Calculated properties

With r2SCAN ΔSCF on r2SCAN+rVV10 geometries, we obtain for a C atom (bonded to 2 F and C, and to 2 Mo of the surface) of intact adsorbed hexafluorobutadiene on uncovered (110) face of molybdenum (0.89 nm⁻² coverage) (remark: its lab check passed, but had no case like this; at best metastable, as a reacted form is lower) a C 1s core-level binding energy relative to EF (calibrated against one experimental peak) of 287.83 eV.
Calculations on Tl_In at the (111) intrinsic stacking fault in indium monoantimonide (InSb) (F-43m, cubic) (q = 0) with r2SCAN (VASP) yield a relaxation volume at a bulk-like site far from the fault plane of 3.3 Å3.
With PBE0-D3(BJ) on r2SCAN+rVV10 geometries, we obtain for the reaction Si-OH + NH3 → Si-NH2 + H2O of one molecule with one Si-OH bond in amorphous SiO2 with one OH group to six Si (modelled as Si36O75H6) (at one 1.61 Å bond picked for a low transition state, with the attacked Si bonded to 4 O, and the leaving O to 1 H and 1 Si at an angle of 131° to the bond) (remark: the same calculation in r2SCAN+rVV10 missed its lab check on reaction energies; the glass is a bond-switching model) an overall reaction energy from the separated molecule and glass to the reacted glass and gaseous by-product (negative if exothermic) of 0.56 eV.
Calculations on GaMe3 adsorbed on hydroxylated rutile SnO2(110), with 4.7 terminal OH and 4.7 bridging OH per nm² (0.78 intact molecules per nm²) with RPBE-D3//r2SCAN+rVV10 (remark: not checked against measurements; depends on the slab's thickness) yield a ΔE_ads (negative means binding) of -0.62 eV.